At the PBEsol level, Ga6PN5 (space group P31m) (under biaxial strain of +1.5% in the (0001) plane, other dimensions fixed) shows an energy relative to the unstrained cell of 6.815 meV/atom and a mean in-plane stress, positive in tension of 5.561 GPa.
According to PBEsol, an atomically thin sheet of tungsten telluride (WTe2) (under an in-plane biaxial strain of +0.5%) has an energy relative to the unstrained cell of 0.511 meV/atom and a mean in-plane stress, positive in tension of 0.554 N/m.
At the SevenNet-l3i5 (machine-learned potential) level, gallium aluminum nitride (Ga5AlN6) (space group Cm) (under biaxial strain of -3.6% in the (001) plane, other dimensions fixed) shows an energy relative to the unstrained cell of 41.44 meV/atom and a mean in-plane stress, positive in tension of -17.31 GPa.
At the PET-OMat-S (machine-learned potential) level, B2 MnPd (uniaxial [001] strain of -1%) shows an energy relative to the unstrained cell of -0.099 meV/atom and a uniaxial stress, positive in tension of 0.126 GPa.
According to PBE, W3GeSi5 (space group Imm2) ((001) plane strained biaxially by +0.8%) has an energy relative to the unstrained cell of 2.542 meV/atom and a mean in-plane stress, positive in tension of 3.745 GPa.
At the GFN1-xTB (tight binding) level, Ga2AlAs3 (space group Imm2) (+0.8% uniaxial strain along [010]) shows an energy relative to the unstrained cell of 0.352 meV/atom and a uniaxial stress, positive in tension of 0.598 GPa.
According to PET-OMat-S+D3(BJ) (machine-learned potential), orthorhombic SrZrO3 (space group Pnma) (uniaxial [010] strain of -1%) has an energy relative to the unstrained cell of 0.987 meV/atom and a uniaxial stress, positive in tension of -2.290 GPa.
According to r2SCAN, rutile TiO2 ((001) plane strained biaxially by -0.5%) has an energy relative to the unstrained cell of 0.633 meV/atom and a mean in-plane stress, positive in tension of -1.956 GPa.
According to PET-MAD-S 1.6 (machine-learned potential), lanthanum platinum silicide (LaPt2Si) (space group R-3m) (uniaxially strained by +2% along [11-20], zero transverse strain) has an energy relative to the unstrained cell of 5.332 meV/atom and a uniaxial stress, positive in tension of 4.128 GPa.
At the SevenNet-l3i5 (machine-learned potential) level, Ga5Al3As4Sb4 (space group Cm) (uniaxial [100] strain of +1%) shows an energy relative to the unstrained cell of 0.564 meV/atom and a uniaxial stress, positive in tension of 0.677 GPa.
At the r2SCAN level, Ga2AlAsSb2 (space group Imm2) (under biaxial strain of -3% in the (001) plane, other dimensions fixed) shows an energy relative to the unstrained cell of 22.87 meV/atom and a mean in-plane stress, positive in tension of -4.767 GPa.
According to CHGNet 0.3.0 (machine-learned potential), GeSi5N8 (space group Pm) (+0.8% uniaxial strain along [100]) has an energy relative to the unstrained cell of 0.443 meV/atom and a uniaxial stress, positive in tension of 1.606 GPa.
According to PET-OMat-S (machine-learned potential), 2H-SiC (space group P6_3mc) (under biaxial strain of +1.5% in the (0001) plane, other dimensions fixed) has an energy relative to the unstrained cell of 8.384 meV/atom and a mean in-plane stress, positive in tension of 8.259 GPa.
At the PBEsol level, titanium cobalt germanide (TiCo6Ge6) (space group P6/mmm) (under biaxial strain of -3.6% in the (11-20) plane, other dimensions fixed) (remark: doubtful) shows an energy relative to the unstrained cell of 58.93 meV/atom.
At the r2SCAN level, lanthanum lutetium scandium oxide (La4LuSc3O12) (space group P-1) (uniaxially strained by +2% along [001], zero transverse strain) shows an energy relative to the unstrained cell of 3.607 meV/atom and a uniaxial stress, positive in tension of 4.569 GPa.
At the WC level, a sheet of GeBiSbTe4 (-2% biaxial strain in its plane) shows an energy relative to the unstrained cell of 6.784 meV/atom and a mean in-plane stress, positive in tension of -2.425 N/m.
According to PET-OMAD-S (machine-learned potential), intermetallic Au2Cu2InSn (space group I4mm) (shear strain of +2.25% between the [110] and [001] directions) has an energy relative to the unstrained cell of 0.728 meV/atom and a shear stress of 0.582 GPa.
According to rev-vdW-DF2, WMoTe4 (space group P-3m1) (+1.6% biaxial strain in the (0001) plane) (remark: doubtful) has an energy relative to the unstrained cell of 5.852 meV/atom.
At the PBE level, ordered Sn0.125Si0.875C (space group R3m) (uniaxial [11-20] strain of -1%) shows an energy relative to the unstrained cell of 1.443 meV/atom and a uniaxial stress, positive in tension of -4.161 GPa.
According to PBE, Cd2AsBr (space group P3m1) ((0001) plane strained biaxially by +1%) has an energy relative to the unstrained cell of 1.507 meV/atom and a mean in-plane stress, positive in tension of 0.739 GPa.
At the MACE-MPA-0 (machine-learned potential) level, MgGeO3 (space group R32) (under biaxial strain of +1.6% in the (11-20) plane, other dimensions fixed) shows an energy relative to the unstrained cell of 6.044 meV/atom and a mean in-plane stress, positive in tension of 5.839 GPa.
At the Stillinger-Weber (force field) level, Cd3ZnS4 (space group Pm) (+1% biaxial strain in the (001) plane) shows an energy relative to the unstrained cell of 2.034 meV/atom and a mean in-plane stress, positive in tension of 1.366 GPa.
According to PET-OMat-S (machine-learned potential), Mg3ZnO4 (space group P4/mmm) (-3.6% uniaxial strain along [001], other dimensions held) has an energy relative to the unstrained cell of 11.85 meV/atom and a uniaxial stress, positive in tension of -11.65 GPa.
According to GFN1-xTB (tight binding), SiC7 (space group P-43m) ((001) plane strained biaxially by +0.8%) has an energy relative to the unstrained cell of 2.038 meV/atom and a mean in-plane stress, positive in tension of 5.807 GPa.